Computed values

r²SCAN+rVV10 run on bilayer of α-In2Se3-type Ga2Te3 (fourfold side down) with its upper layer shifted 5/6 of the cell's long diagonal from AbBcA AbBcA stacking, sites lettered from the bottom, anions in capitals, AbBcA BcCaB is at 1/3 (remark: not checked against measurements; rough, as the gap is nearly or fully closed; a layer's own planes slip at some shifts, so it may keep its form only by symmetry) finished: energy relative to AbBcA BcCaB stacking = 25.87 meV per unit cell, interlayer spacing between the facing atomic planes = 3.571 Å, electrostatic potential step (vacuum above minus below) = -1005.9 mV
DD-PBE0 on HSE06 geometries run on monoclinic HfO2 (P21/c), La on Hf's site next to Nb on Hf's site, charge -1, spin 1/2, about C1 symmetry, nucleus: Hf with 7 O at 2.05 to 2.23 Å, 3.38 Å from the atom with the most spin (remark: hardly checked against measurements for such a metal; the isotropic part lacks core polarization) finished: isotropic ¹⁷⁷Hf hyperfine coupling a = 17.7 MHz, axial ¹⁷⁷Hf hyperfine coupling b (A∥ = a + 2b) = 0.39 MHz
transition-state theory on r²SCAN+rVV10 run on vitreous SnO₂, one Kr atom, at one cell's bottleneck, in a ring of 6 Sn and 6 O atoms, centred 1.59 Å from the nearest atom of the undisturbed glass, closest contact Kr to O 2.48 Å (remark: not checked against measurements; a learned potential made the glass; bonds of the glass change; a lower path may be missing; uncertain by an order of magnitude or more; a real film may be far more permeable) finished: log10 of the permeability in mol/(m s Pa) (that cell's, dilute gas, 25 °C) = -120.9, log10 of the permeability in mol/(m s Pa) (that cell's, dilute gas, 200 °C) = -81.6, log10 of the permeability in mol/(m s Pa) (that cell's, dilute gas, 400 °C) = -61.7
r2SCAN run on a-Ga-Zn-O (cation ratio Ga:Zn = 1:2), O atom (bonded to 1 Ga and 2 Zn; to 1 Ga and 3 Zn without the defect; 3.77 Å from the defect) at an O vacancy with one H 3.8 Å away (charge -1; as H on metal; the missing O was bonded to 2 Ga and 1 Zn; the metals nearest to the vacant site are Zn at 1.7 Å, Ga at 1.8 Å, Zn at 2.1 Å, Zn at 2.4 Å and Zn at 2.8 Å) (remark: such values missed their lab check; a learned potential made the glass; metals trap two of the electrons, and in HSE06 such forms are almost never as stable as charge +1) finished: quadrupole coupling C_Q of ¹⁷O = 3.70 MHz, field-gradient asymmetry η = 0.51
HSE06 run on anatase (TiO₂), defect pair of a N dopant on an O site and an Y dopant on a Ti site (N_O–Y_Ti), charge +1, spin 1/2, about Cs symmetry, nucleus: Ti with 5 O at 1.79 to 2.03 Å and 1 N at 2.13 Å, 2.13 Å from the atom with the most spin finished: principal ⁴⁷Ti hyperfine value (smallest in size) = 1.79 MHz, principal ⁴⁷Ti hyperfine value (middle in size) = 1.96 MHz, principal ⁴⁷Ti hyperfine value (largest in size) = 2.55 MHz, core-polarization part of the isotropic ⁴⁷Ti hyperfine coupling = -0.44 MHz
optB88-vdW//rev-vdW-DF2 run on the reaction SiH4* → SiH3* + H* on Rh(111) precovered with 2.5 Me-amd per nm², 1.57 nm² cell, Me-amd: N,N'-dimethylacetamidinate (remark: the same calculation in rev-vdW-DF2 missed its lab check on clean surfaces' barriers; the path may rise further; only an estimate, as no saddle converged) finished: energy of the transition state relative to the gas-phase reactant = -0.15 eV
r²SCAN+rVV10 run on β-Si3N4(0001) with 6.0 NH2 and 6.0 NH per nm², band of the less bonded N-H stretch of hydrogen-bonded NH2 bonded to Hf and Si (one mode per cell) at the reacting site after the step N-HfCl3* + NH3 → N-HfCl2(NH2)* + HCl (earlier: HfCl4 binds at N-H and loses Cl as HCl), 1.5 nm² cell (remark: the product may have lower forms) finished: mean length of the stretching bonds = 1.014 Å, Cartesian force constant between the bond's two atoms (along the bond) = 40.3 eV/Å², hydrogen-bond length from H to N = 2.26 Å
collision-limit rate theory on r²SCAN-D4//ωB97X-D3(BJ) run on protonolysis reaction CoCl₂(g) + CH₃OH(g) → Co(CH₃O)Cl(g) + HCl(g) (remark: the same calculation in ωB97M-V missed its lab check on rates; no saddle was found, and the real rate may be far lower) finished: log10 of an upper bound on the rate constant in cm³ molecule⁻¹ s⁻¹ (100 °C, high-pressure limit) = -15.3, log10 of an upper bound on the rate constant in cm³ molecule⁻¹ s⁻¹ (200 °C, high-pressure limit) = -13.8, log10 of an upper bound on the rate constant in cm³ molecule⁻¹ s⁻¹ (300 °C, high-pressure limit) = -12.9, log10 of an upper bound on the rate constant in cm³ molecule⁻¹ s⁻¹ (400 °C, high-pressure limit) = -12.2
rev-vdW-DF2 run on HCOOH(ads) → HCOO(ads) + H(ads) on Mo(110) at a CO precoverage of 7.1 nm⁻², surface cell area 1.12 nm² (remark: this method missed its lab check on clean surfaces' barriers; the layer rearranges into a higher form than its reference, and a lower one may exist; any barrier to entering the layer is left out) finished: energy of the transition state relative to the gas-phase reactant = -0.79 eV
RPBE//r²SCAN+rVV10 run on InP(110) + 2.0 O/nm² (adsorbed on the bare surface), reaction 1/2 O2(g) → O(surface), 1.47 nm² surface cell (remark: r2SCAN+rVV10 missed its lab check on metals; a rebuilt layer, which a real surface needn't reach) finished: mean reaction energy (from zero up to this coverage) = -2.47 eV, mean reaction energy (from 0.7 per nm² up to this coverage) = -2.92 eV
r²SCAN+rVV10 run on antipolar orthorhombic (Pbca) ZrO2 with Mg on 3.12% of the cation sites and W on 3.12% of the cation sites, stress-free, one quasi-random Zr30MgWO64 cell finished: mean Bader charge of Mg = 1.78 e, mean Bader charge of Zr = 2.69 e, mean Bader charge of W = 3.14 e, mean Bader charge of O = -1.34 e
RPBE on r²SCAN geometries run on cubic ZrC (No. 225), Cd dissolved, chemical potentials bounded by the elemental phases or spontaneous vacancy formation, competing compounds not considered (remark: not checked against measurements) finished: equilibrium activation energy of diffusion as an interstitial, from its most stable site (Zr-rich) = 6.63 eV, equilibrium activation energy of diffusion as an interstitial, from its most stable site (C-rich) = 5.85 eV
PBE0-D3(BJ)/SMD//B3LYP-D4 with 12 explicit outer waters run on deprotonation of [Te(HO₂)(OH)₃(H₂O)] in water to give [TeO(HO₂)(OH)₂]⁻, H₂O and H⁺, ligand, in any protonation state: peroxide (remark: the same calculation in ωB97M-V/SMD missed its lab check; the method's mean absolute error on like measurements is 2.2 log units) finished: pKa at 25 °C = 3.7
RPBE//rev-vdW-DF2 run on the reaction 2/7 Mo5Si3(s) + Si2H6(g) → 10/7 MoSi2(s) + 3 H2(g) (remark: not checked against measurements) finished: electronic reaction energy = -1.24 eV, reaction free energy with each gas at 1 bar (200 °C) = -2.17 eV, reaction free energy with each gas at 1 bar (300 °C) = -2.34 eV, reaction free energy with each gas at 1 bar (400 °C) = -2.51 eV
PBEsol on HSE06 geometries run on alpha-quartz SiO₂ (No. 154), defect pair of a Ga dopant on a Si site and interstitial Li (Ga_Si–Liᵢ), charge +1, spin 1/2, about C1 symmetry, nucleus: Li with 4 O at 1.93 to 2.00 Å, 1 Si at 2.59 Å and 1 Ga at 2.63 Å, part of the defect, 3.97 Å from the atom with the most spin (remark: HSE06, which gave the structure, may spread the hole too far) finished: isotropic ⁷Li hyperfine coupling a = -0.32 MHz, axial ⁷Li hyperfine coupling b (A∥ = a + 2b) = 0.29 MHz, quadrupole coupling eQVzz/h of ⁷Li = -0.10 MHz, net spin on the atom (in its Voronoi cell) = 0.000 electrons
HSE06 ΔSCF on r²SCAN+rVV10 geometries run on Si(111) surface with each topmost Si atom capped by one CH₃, F atom (bonded to Si of the surface) of reacted ClF3 (split into ClF (with no bond to the surface), CH3F (with CH3 from the slab, with no bond to the surface) and F (on Si)), adsorbed at a surface density of 0.87 × 10¹⁴ per cm² (remark: not checked against measurements; other products may be lower) finished: core-level F 1s binding-energy shift (relative to F bonded to Cl in gaseous ClF3, a mean over 3 such atoms) = -3.64 eV
r²SCAN-D4//ωB97X-D3(BJ) run on the reactant complex of the gas-phase ligand exchange Ta(CH3)3Cl2 + SiH3N(CH3)2 → Ta(N(CH3)2)(CH3)2Cl2 + SiH3CH3, singlet (remark: not checked against measurements) finished: enthalpy at 298 K relative to the separated reactants = -7.9 kJ/mol
r2SCAN run on rutile GeO2 (P42/mnm), N on O's site next to N on O's site, in its lowest form at each charge (remark: not checked against measurements) finished: relaxation volume (charge 0) = 4.2 Å³
HSE06 run on monoclinic ZrO2 (P21/c), F on O's site next to Y on Zr's site, charge -1, spin 1/2, on the O site with 3 Zr at a mean 2.09 Å, about C1 symmetry, nucleus: Y with 6 O at 2.16 to 2.34 Å and 1 F at 2.24 Å, part of the defect, 4.24 Å from the atom with the most spin (remark: hardly checked against measurements for such a metal; the isotropic part lacks core polarization) finished: principal ⁸⁹Y hyperfine value (smallest in size) = 0.01 MHz, principal ⁸⁹Y hyperfine value (middle in size) = 0.05 MHz, principal ⁸⁹Y hyperfine value (largest in size) = 0.10 MHz
PBEsol on HSE06 geometries run on 4H-SiC, defect pair of a Sc dopant on a Si site and a vanadium dopant on a Si site, 4H polytype, charge +1, spin 1/2, on the quasi-cubic site of Si and the quasi-cubic site of Si, about C1 symmetry, nucleus: Si with 4 C at 1.86 to 1.88 Å, 1.86 Å from the atom with the most spin finished: net spin on the atom (in its Voronoi cell) = 0.006 electrons
HSE06 ΔSCF on r²SCAN+rVV10 geometries run on pristine GaAs (110) facet, C atom (bonded to 3 H and C; 2.9 Å above the adsorbate-free surface's top heavy atom; one of 2 alike) of intact adsorbed AlEt3, adsorbed at a surface density of 0.74 × 10¹⁴ per cm² (remark: its lab check passed, but had no case like this; partly dissociated, with a bond stretched by over 18%) finished: core-level C 1s binding energy (from the vacuum level of the adsorbate-free surface, calibrated to one measured line) = 289.56 eV
r²SCAN ΔSCF on r²SCAN+rVV10 geometries run on Ru(0001), with a quarter layer of O in hcp hollows (2×2), Cl atom (in Cl4W; bonded to W) of reacted WCl6 (split into Cl4W (on O and Ru) and 2 × Cl (on Ru)), coverage 0.99 per nm² (remark: not checked against measurements; other products may be lower) finished: core-level Cl 2p3/2 binding-energy shift (relative to Cl bonded to W in gaseous WCl6, after adding the adsorbate-free surface's work function) = -2.69 eV, initial-state part of the Cl 2p3/2 shift (relative to Cl bonded to W in gaseous WCl6, after adding the adsorbate-free surface's work function) = -1.02 eV, final-state (screening) part of the Cl 2p3/2 shift (relative to Cl bonded to W in gaseous WCl6, after adding the adsorbate-free surface's work function) = -1.67 eV
transition-state theory on rev-vdW-DF2//r²SCAN+rVV10 run on amorphous Ta₂O₅ with 4.7 OH groups per square nanometer, reaction O-H* + O-AlMe2* → (O)2AlMe* + CH4 (later ligand exchange; following O-H* + AlMe3 → O-AlMe2* + CH4; the grafted Al is bonded to one O and one OH of the surface), 1.27 nm² surface cell (remark: r2SCAN+rVV10 missed its lab check on barriers; one patch of a glass that a learned potential made) finished: log10 of the rate constant of crossing the barrier in s⁻¹ (100 °C) = 0.5, log10 of the rate constant of crossing the barrier in s⁻¹ (200 °C) = 3.0, log10 of the rate constant of crossing the barrier in s⁻¹ (300 °C) = 4.6, log10 of the rate constant of crossing the barrier in s⁻¹ (400 °C) = 5.7
HSE06//r²SCAN+rVV10 run on initially bare tetragonal SrTiO3(001), TiO2-ended, after replacing 5.0 O per nm² by S, reaction O(surface) + H2S(g) → S(surface) + H2O(g), 1.21 nm² surface cell (remark: not checked against measurements; a rebuilt layer, which a real surface needn't reach) finished: mean reaction energy (from zero up to this coverage) = -0.19 eV, mean reaction energy (from 2.5 per nm² up to this coverage) = 0.32 eV
PBE0-D3(BJ)/SMD//B3LYP-D4 run on aqueous cleavage of the Sn-O bond of Sn(OH)₃-OSn(OH)₂CH₃ (a cluster model of a tin-oxo resist) by HF₂⁻, 3 additional explicit H₂O, etchant at 1 mol L⁻¹, path starting with binding of the new group at the metal center (remark: this method missed its lab check; includes the metal's uptake of water; the metal may hold too few waters; forms with a further bridge, which can be much lower, were left out) finished: Gibbs energy of the reactant complex relative to the separated reactants (25 °C) = -23.9 kJ/mol, Gibbs energy of the first transition state relative to the separated reactants (Sn-F forms, 25 °C) = -1.0 kJ/mol, Gibbs energy of the first intermediate relative to the separated reactants (with the bond whole and a new group other than water on the metal, 25 °C) = -56.9 kJ/mol, Gibbs energy of the second transition state relative to the separated reactants (Sn-F forms, 25 °C) = -19.8 kJ/mol, Gibbs energy of the second intermediate relative to the separated reactants (with the bond whole and a new group other than water on the metal, 25 °C) = -79.2 kJ/mol, Gibbs energy of the third transition state relative to the separated reactants (Sn-O breaks, 25 °C) = -36.8 kJ/mol
PBEsol run on TiN (No. 225), ordered V-for-Ti substitution (1 per 8 Ti sites), neutral Ti7VN8 cell of symmetry Fm-3m, in tension along [100], other stresses relaxed (remark: may be of another magnetic state) finished: true tensile stress (at 1% tensile strain) = 5.63 GPa, true tensile stress (at 2.5% tensile strain) = 13.0 GPa, true tensile stress (at 5% tensile strain) = 22.7 GPa, true tensile stress (at 7.5% tensile strain) = 29.5 GPa, true tensile stress (at 10% tensile strain) = 33.6 GPa, true tensile stress (at 12.5% tensile strain) = 35.3 GPa
r²SCAN+rVV10 run on BF3 adsorbed on a free monolayer of WSe2, coverage 0.66 per nm², intact finished: shortest nonbonded distance from adsorbate B to surface Se = 3.03 Å, largest change in B-F bond length on adsorption = 0.004 Å
optB88-vdW run on rhombohedral Sb₂Te₃ (No. 166), tetradymite (Bi2Te3-type), quintuple layers finished: lattice constant a = 4.349 Å, lattice constant c = 30.834 Å
r²SCAN on PBEsol geometries run on cubic Nb (No. 229), substitutional P on the Nb site at the 1/2⟨111⟩ screw dislocation, dislocation with b = 1/2⟨111⟩ lying along ⟨111⟩, defect–image distance 8.5 Å along the line (remark: this method missed its lab check in other metals) finished: binding energy to the dislocation (positive if they attract) = 0.56 eV
G0W0@ωB97X-D3(BJ)//ωB97X-D3(BJ) run on gaseous VMe, name: methylvanadium (remark: not checked against measurements) finished: binding energy of occupied level 1 (counted from the highest, with levels of like energy grouped) = 6.8 eV, binding energy of occupied level 2 (counted from the highest, with levels of like energy grouped) = 7.9 eV, binding energy of occupied level 3 (counted from the highest, with levels of like energy grouped) = 8.6 eV, binding energy of occupied level 4 (counted from the highest, with levels of like energy grouped) = 8.8 eV, binding energy of occupied level 5 (counted from the highest, with levels of like energy grouped) = 9.2 eV, binding energy of occupied level 6 (counted from the highest, with levels of like energy grouped) = 12.9 eV
optB86b-vdW run on vdW bilayer of In₂Te₃ with α-In₂Se₃-type layers stacked AcBbA BcCaB and their four-coordinate sides in contact, stacking written from the bottom layer up, anion sites capitalized (remark: not checked against measurements; a layer's own planes slip at some shifts, so it may keep its form only by symmetry; sensitive to the choice of valence shells) finished: interlayer spacing between the facing atomic planes = 3.216 Å
r²SCAN + transition-state theory run on a-In-Zn-O (In:Zn = 1:1) containing an O_i defect, site-averaged value (remark: a learned potential made the glass; not checked against measurements; it may sooner change its charge at most sites; a lower hop is often missed) finished: log10 of the lowest-barrier hop's rate per second (charge 0, the O-O bond passes to another pair of O, at 100 °C) = -1.9, log10 of the lowest-barrier hop's rate per second (charge 0, the O-O bond passes to another pair of O, at 250 °C) = 2.4, log10 of the lowest-barrier hop's rate per second (charge 0, the O-O bond passes to another pair of O, at 400 °C) = 4.8